{"formula": "LaCuOS", "sg": "P4/nmm, no. 129", "case": "Cu vacancy defect (v_Cu)", "xc": "DD-RSH-CAM", "transition level above valence band (0/-1) [eV]": 0.04, "transition level below conduction band (0/-1) [eV]": 3.50}
{"formula": "ZnAlPSe", "sg": "R3m, no. 160", "case": "Se antisite on the P site (Se_P), in the growth that favours it most", "xc": "r2SCAN with HSE06 band edges", "formation energy with Fermi level in mid gap [eV]": 0.11}
{"formula": "ordered In0.75Al0.25Sb", "sg": "P-43m, no. 215", "case": "Sb antisite on the Al site (Sb_Al)", "xc": "r2SCAN+rVV10 with HSE06 band edges", "unpaired electrons (charge +2)": 0.00, "unpaired electrons (charge +1)": 1, "unpaired electrons (charge 0)": 0.00}
{"formula": "Co2ZnGa (001)", "sg": "I4/mmm, no. 139", "case": "half a layer of Co termination above ZnGa", "xc": "r2SCAN", "tensile surface stress averaged over directions [N/m]": -0.6}
{"formula": "Pd3Zn5 (221)", "sg": "Cmmm, no. 65", "case": "PdZn termination above PdZn3", "xc": "r2SCAN", "work function [eV]": 4.69}
{"formula": "ScVPt2Sn2 (001)", "sg": "Pmn2_1, no. 31", "case": "half a layer of Pt termination above ScVSn2, from the bulk band edges", "xc": "r2SCAN", "electron affinity [eV]": 3.83}
{"formula": "CaGa2Se4", "sg": "Fddd, no. 70", "case": "Ca vacancy defect (v_Ca), site 8b at 0.12 0.12 0.62", "xc": "r2SCAN with HSE06 band edges", "zero phonon line (electron capture at charge -1) [eV]": 2.25, "relaxation energy (electron capture at charge -1) [eV]": 0.38, "mean phonon energy (electron capture at charge -1) [meV]": 21, "lower bound on the Huang Rhys factor (electron capture at charge -1)": 18.4, "classical barrier to nonradiative capture (electron capture at charge -1) [eV]": 2.29, "emission peak if radiative (electron capture at charge -1) [eV]": 1.87}
{"formula": "β-Ga2O3", "sg": "C2/m", "case": "Al on Ga's site next to N on O's site", "xc": "HSE06", "metastable transition level above valence band (+2/+1) [eV]": 0.33, "metastable transition level below conduction band (+2/+1) [eV]": 3.85}
{"formula": "Cu3Sn (110)", "sg": "Pm-3m, no. 221", "case": "half a layer of CuSn termination above 2 Cu", "xc": "r2SCAN", "surface energy [J/m²]": 1.01}
{"formula": "langasite-type Ba3Ga3NbSi2O14", "case": "neutral Si vacancy defect (v_Si), Si-rich", "xc": "r2SCAN", "change of net moment [μB]": 0.0}
{"formula": "Ni3Cu", "sg": "Pm-3m, no. 221", "case": "neutral Cu vacancy defect (v_Cu), Cu-rich", "xc": "r2SCAN", "formation energy [eV]": 1.59}
{"formula": "monoclinic HfO2", "sg": "P21/c", "case": "Ca on Hf's site next to W on Hf's site", "xc": "PBE0", "remark": "the host may rearrange around Ca_Hf–W_Hf(+3); the host may rearrange around Ca_Hf–W_Hf(+2)", "transition level above valence band (+3/+2) [eV]": 0.60}